Computed values

formula, symmetry, case, theory, remark, (+2/+3) CTL above the VBM [eV], (+2/+3) CTL below the CBM [eV], (0/+2) CTL above the VBM [eV], (0/+2) CTL below the CBM [eV], (-1/0) CTL above the VBM [eV], (-1/0) CTL below the CBM [eV]
AlGaO4Zn, "Imma, no. 74", "N_O defect, Wyckoff 8i, at 0.23 0.25 0.02 in direct coordinates", hybrid DFT (HSE06), further charges may be stable, 0.48, 4.62, 1.15, 3.95, 1.99, 3.11